Relaxed structures from a DFT study of one Ca atom on free-standing pristine monolayer GaS

They can include metastable forms and reference structures, such as a clean host or a free molecule. Learned potentials proposed many of the starting structures, and made any amorphous part.

A slab (CaGa32S32), relaxed in r2SCAN+rVV10:
65
Lattice="14.3082 0 0 -7.1541 12.3913 0 0 0 19" pbc="T T F"
S 3.583 4.228 6.247
S 5.481 0.991 6.264
S 9.01 1.023 6.367
S 1.849 1.094 6.449
S 7.179 4.156 6.402
S 10.747 4.169 6.404
S 1.78 7.23 6.44
S 5.374 7.254 6.409
S 8.958 7.27 6.439
S 0.02 10.317 6.438
S 3.575 10.308 6.359
S 12.612 1.075 6.541
S -0.008 4.099 6.542
S -1.802 7.26 6.473
S -3.596 10.406 6.539
S 7.222 10.35 6.503
Ga 3.763 2.17 7.345
Ga 7.19 2.053 7.411
Ga 10.745 2.103 7.449
Ga 5.339 5.16 7.436
Ga 5.361 11.333 7.406
Ga 1.835 5.15 7.482
Ga -1.801 5.191 7.534
Ga 8.955 5.197 7.484
Ga -3.588 8.326 7.544
Ga 0.007 8.267 7.525
Ga 3.581 8.264 7.484
Ga 7.152 8.261 7.512
Ga -1.747 11.409 7.51
Ga 1.819 11.359 7.465
Ga 0.145 2.048 7.655
Ga -5.369 11.477 7.702
Ga 3.734 1.843 9.734
Ga 5.311 11.221 9.801
Ga 7.189 2.066 9.853
Ga 10.595 2.14 9.865
Ga 5.269 5.031 9.878
Ga 1.807 5.074 9.924
Ga 8.931 5.209 9.925
Ga 7.075 8.139 9.942
Ga 3.557 8.201 9.937
Ga 1.805 11.353 9.915
Ga -1.831 5.206 9.964
Ga 0.001 8.234 9.958
Ga -3.627 8.386 9.976
Ga -1.687 11.384 9.964
Ga -4.802 12.188 10.001
Ga 0.064 2.019 10.154
S 12.364 0.991 10.864
S 3.529 3.902 10.936
S 7.143 4.127 10.934
S 7.048 10.213 10.919
S 8.946 1.03 10.992
S 5.521 1.057 11.014
S 10.694 4.143 11.031
S -0.045 4.174 11.041
S 5.291 7.09 11.002
S 1.787 7.156 11.005
S -1.833 7.28 11.032
S 8.92 7.256 11.04
S 0.073 10.298 11.029
S 3.566 10.296 11.025
S -3.528 10.465 11.034
S 1.259 0.916 11.788
Ca 6.405 11.916 12.753

A slab (CaGa32S32), relaxed in r2SCAN+rVV10:
65
Lattice="14.3082 0 0 -7.1541 12.3913 0 0 0 19" pbc="T T F"
S 1.789 1.041 6.203
S 5.369 1.036 6.24
S 8.933 1.038 6.222
S 12.524 1.066 6.183
S 0.005 4.135 6.236
S 7.156 4.128 6.242
S 10.735 4.137 6.246
S -1.783 7.227 6.24
S 1.79 7.226 6.234
S 5.364 7.227 6.21
S 8.96 7.224 6.229
S -3.562 10.313 6.223
S 0 10.325 6.248
S 3.554 10.308 6.185
S 7.191 10.311 6.192
S 3.585 4.13 6.251
Ga 5.367 11.361 7.141
Ga 3.571 2.049 7.314
Ga 0.013 2.068 7.28
Ga 7.153 2.068 7.315
Ga 10.725 2.057 7.286
Ga -1.778 5.169 7.314
Ga 1.79 5.164 7.317
Ga 5.379 5.177 7.314
Ga 8.933 5.169 7.32
Ga 7.159 8.238 7.281
Ga -3.569 8.26 7.31
Ga 0.002 8.254 7.314
Ga 3.584 8.252 7.281
Ga -5.33 11.376 7.278
Ga -1.802 11.367 7.319
Ga 1.797 11.37 7.286
Ga 5.343 11.372 9.546
Ga 0.046 2.09 9.726
Ga 3.578 2.055 9.746
Ga 10.679 2.079 9.72
Ga -1.783 5.168 9.746
Ga 1.784 5.165 9.749
Ga 5.371 5.163 9.75
Ga 3.579 8.208 9.728
Ga 7.15 8.189 9.712
Ga -0.001 8.254 9.746
Ga -5.296 11.402 9.706
Ga -1.813 11.372 9.749
Ga 1.747 11.394 9.722
Ga 7.137 2.076 9.761
Ga 8.923 5.171 9.751
Ga -3.575 8.261 9.752
S 1.785 1.032 10.834
S 5.362 1.035 10.838
S 8.937 1.034 10.833
S 12.516 0.995 10.767
S -0.001 4.124 10.828
S 3.575 4.13 10.825
S 7.149 4.132 10.838
S 10.731 4.125 10.822
S -1.785 7.226 10.828
S 1.794 7.232 10.83
S 5.364 7.229 10.835
S 8.94 7.237 10.833
S -3.588 10.324 10.833
S 0.001 10.328 10.821
S 3.605 10.348 10.763
S 7.108 10.351 10.75
Ca 5.378 11.34 12.817

A slab (CaGa32S32), relaxed in r2SCAN+rVV10:
65
Lattice="14.3082 0 0 -7.1541 12.3913 0 0 0 19" pbc="T T F"
S 1.787 1.088 6.329
S 5.36 1.099 6.333
S 12.523 1.099 6.333
S 0.016 4.232 6.287
S 3.558 4.232 6.287
S -1.776 7.298 6.321
S 5.349 7.298 6.32
S 8.941 7.256 6.28
S -0.007 10.411 6.345
S 3.581 10.41 6.344
S 8.941 1.108 6.402
S 7.151 4.188 6.381
S 10.732 4.188 6.381
S 1.787 7.337 6.363
S -3.637 10.425 6.547
S 7.211 10.425 6.548
Ga 0.005 2.169 7.422
Ga 3.569 2.169 7.423
Ga -1.754 5.221 7.399
Ga 1.787 5.248 7.401
Ga 5.328 5.222 7.398
Ga 8.941 5.227 7.429
Ga -3.592 8.262 7.378
Ga 7.166 8.262 7.378
Ga -0.013 8.355 7.421
Ga 3.587 8.355 7.421
Ga 1.788 11.421 7.438
Ga -1.764 11.458 7.445
Ga 5.338 11.458 7.446
Ga 7.12 2.115 7.45
Ga 10.762 2.114 7.451
Ga -5.367 11.581 7.643
Ga 0.437 2.153 9.85
Ga 3.136 2.153 9.849
Ga -1.727 5.166 9.84
Ga 5.301 5.166 9.839
Ga -3.542 8.157 9.785
Ga 7.115 8.156 9.784
Ga 7.044 2.095 9.889
Ga 10.838 2.094 9.89
Ga 8.941 5.153 9.886
Ga 1.787 5.284 9.854
Ga -0.016 8.364 9.864
Ga 3.59 8.364 9.864
Ga 1.788 11.43 9.883
Ga -1.741 11.501 9.872
Ga 5.314 11.502 9.872
Ga -5.367 11.733 10.165
S -3.5 10.228 10.779
S 7.074 10.228 10.777
S 5.149 1.139 10.909
S 8.941 1.11 10.919
S 12.734 1.139 10.911
S 0.052 4.204 10.941
S 3.521 4.204 10.941
S 7.117 4.175 10.938
S 10.765 4.175 10.938
S -1.762 7.234 10.932
S 5.335 7.233 10.932
S 1.787 7.354 10.924
S 8.941 7.278 10.984
S -0.005 10.42 10.975
S 3.579 10.42 10.975
S 1.786 0.183 12.249
Ca -5.368 10.044 12.72

A slab (CaGa32S32), relaxed in r2SCAN+rVV10:
65
Lattice="14.3082 0 0 -7.1541 12.3913 0 0 0 19" pbc="T T F"
S -1.642 7.093 6.732
S 8.825 7.076 6.761
S -3.471 10.143 6.886
S 7.114 10.227 6.918
S 8.921 1.012 7.033
S 7.063 4.029 6.962
S 10.743 4.071 6.996
S 5.273 7.146 6.95
S 3.571 10.335 7.031
S 0.041 4.065 7.107
S 1.783 7.204 7.055
S -0.031 10.358 7.07
S 5.235 1.006 7.223
S 12.596 1.055 7.165
S 3.501 4.014 7.218
S 1.735 0.885 7.624
Ga -3.544 7.924 7.748
Ga 8.88 5.079 7.973
Ga -1.786 5.177 8.036
Ga 7.115 8.134 7.956
Ga -0.057 8.239 8.031
Ga -5.296 10.92 8.044
Ga 7.126 2.026 8.137
Ga 10.71 2.035 8.118
Ga 5.345 5.12 8.098
Ga 3.571 8.253 8.089
Ga 5.397 11.314 8.085
Ga 1.78 11.356 8.13
Ga 1.761 5.176 8.213
Ga -1.861 11.276 8.204
Ga -0.072 2.167 8.401
Ga 3.576 2.046 8.49
Ga -3.75 7.871 10.141
Ga -4.75 9.983 10.27
Ga 8.876 5.041 10.412
Ga 7.117 8.132 10.409
Ca 1.248 0.073 10.486
Ga 10.765 2.041 10.549
Ga 5.382 5.231 10.529
Ga -1.895 5.373 10.471
Ga 3.558 8.314 10.524
Ga -0.132 8.365 10.476
Ga 5.39 11.285 10.528
Ga 7.173 2.108 10.569
Ga 1.747 5.322 10.649
Ga 1.757 11.403 10.566
Ga -1.921 11.518 10.67
Ga -0.059 2.527 10.905
Ga 3.554 2.257 10.958
S 10.723 4.148 11.517
S 8.865 7.038 11.488
S -1.981 7.433 11.533
S 7.235 10.188 11.481
S 12.578 1.006 11.647
S 8.971 1.065 11.644
S 7.131 4.146 11.615
S 5.343 7.282 11.594
S 1.705 7.417 11.596
S -0.072 10.394 11.599
S 3.583 10.369 11.617
S 3.613 4.419 11.729
S 5.466 1.176 11.757
S -0.172 4.573 11.784
S -3.812 11.225 11.862
S 1.689 1.858 12.268

A slab (CaGa32S32), relaxed in r2SCAN+rVV10:
65
Lattice="14.3082 0 0 -7.1541 12.3913 0 0 0 19" pbc="T T F"
S 7.304 10.263 6.411
S 12.552 1.06 6.496
S 10.772 4.165 6.497
S 0.021 10.315 6.508
S 3.593 10.319 6.493
S 1.821 1.026 6.573
S 5.394 1.038 6.561
S 8.965 1.047 6.597
S 0.037 4.138 6.568
S 3.613 4.134 6.562
S 7.184 4.139 6.561
S -1.742 7.228 6.558
S 1.821 7.228 6.567
S 5.41 7.239 6.572
S 8.994 7.214 6.564
S -3.517 10.326 6.564
Ga 5.537 11.282 7.522
Ga 0.003 2.055 7.599
Ga 3.608 2.067 7.631
Ga 7.169 2.081 7.643
Ga 10.781 2.082 7.606
Ga 9.002 5.144 7.62
Ga -1.772 5.162 7.622
Ga 1.824 5.166 7.632
Ga 5.401 5.172 7.631
Ga -3.526 8.257 7.628
Ga 0.032 8.285 7.624
Ga 3.609 8.297 7.595
Ga 7.219 8.277 7.61
Ga -5.326 11.331 7.609
Ga -1.722 11.355 7.621
Ga 1.832 11.352 7.61
Ga 4.367 11.962 9.483
Ga 0.05 2.078 10.042
Ga 10.651 2.091 10.028
Ga 3.611 8.244 10.038
Ga 1.741 11.449 10.033
Ga 3.604 2.073 10.07
Ga 7.115 2.11 10.081
Ga 8.998 5.149 10.059
Ga -1.78 5.158 10.068
Ga 1.819 5.169 10.063
Ga 5.394 5.17 10.07
Ga -3.53 8.257 10.065
Ga 0.029 8.29 10.069
Ga 7.209 8.266 10.057
Ga -5.321 11.343 10.057
Ga -1.732 11.354 10.06
S 1.808 1.025 11.132
S 0.036 4.135 11.13
S -1.744 7.226 11.14
S 1.824 7.231 11.131
S 8.99 7.2 11.115
S 5.402 7.251 11.132
S -3.509 10.333 11.118
S 5.365 1.032 11.155
S 8.887 1.089 11.171
S 12.546 1.137 11.182
S 3.605 4.138 11.151
S 7.176 4.166 11.154
S 10.757 4.159 11.19
S 0.006 10.325 11.19
S 3.522 10.29 11.173
S 7.408 10.203 11.263
Ca 5.507 11.302 12.589

A slab (CaGa32S32), relaxed in r2SCAN+rVV10:
65
Lattice="14.3082 0 0 -7.1541 12.3913 0 0 0 19" pbc="T T F"
Ca -5.516 11.302 6.408
S 6.889 10.203 7.73
S 8.934 1.033 7.844
S 1.756 1.137 7.822
S 5.412 1.089 7.832
S 10.695 4.14 7.848
S 3.544 4.164 7.807
S 7.124 4.168 7.844
S -3.528 10.291 7.822
S -0.012 10.325 7.806
S 12.493 1.026 7.867
S -0.045 4.135 7.867
S -1.833 7.233 7.867
S 1.736 7.227 7.857
S 5.31 7.203 7.881
S 8.898 7.253 7.867
S 3.502 10.335 7.881
Ga 7.185 2.113 8.919
Ga 10.696 2.074 8.928
Ga -1.827 5.171 8.934
Ga 1.77 5.16 8.929
Ga 5.304 5.153 8.938
Ga 8.906 5.173 8.928
Ga -0.037 8.291 8.929
Ga 3.522 8.259 8.933
Ga 7.09 8.268 8.942
Ga 5.314 11.345 8.942
Ga 1.723 11.355 8.938
Ga -0.059 2.08 8.959
Ga 3.649 2.101 8.968
Ga -3.62 8.248 8.959
Ga -1.747 11.447 8.967
Ga -4.376 11.961 9.513
Ga -0.012 2.056 11.403
Ga 3.52 2.073 11.39
Ga 7.134 2.082 11.357
Ga 10.693 2.067 11.367
Ga 5.299 5.145 11.377
Ga -1.832 5.168 11.366
Ga 1.765 5.161 11.374
Ga 8.9 5.173 11.367
Ga -3.616 8.3 11.402
Ga -0.039 8.286 11.375
Ga 3.519 8.257 11.371
Ga 7.08 8.279 11.39
Ga -1.835 11.349 11.39
Ga 5.318 11.33 11.391
Ga 1.714 11.355 11.377
Ga -5.548 11.283 11.474
S 5.338 1.046 12.401
S 8.908 1.039 12.438
S 12.479 1.026 12.426
S -0.045 4.14 12.43
S 7.117 4.141 12.437
S 10.688 4.135 12.435
S -1.829 7.229 12.431
S 1.735 7.226 12.439
S 5.306 7.213 12.435
S 8.891 7.241 12.426
S 3.509 10.326 12.435
S 1.748 1.06 12.503
S 3.529 4.159 12.494
S -3.6 10.322 12.503
S -0.025 10.314 12.495
S 6.994 10.263 12.592
